Calculated properties

- CH3CHI adsorbed on the Ru(0001) surface at an ethylbenzene precoverage of 1.3 nm⁻², 1.59 nm² cell, PhEt: ethylbenzene: r²SCAN+rVV10//rev-vdW-DF2 (remark: the same calculation in rev-vdW-DF2 missed its lab check on clean surfaces; an adsorbed state may be short-lived; the clean surface's cell may differ in width) adsorption energy penalty vs. the clean surface (positive = weaker binding) 0.12 eV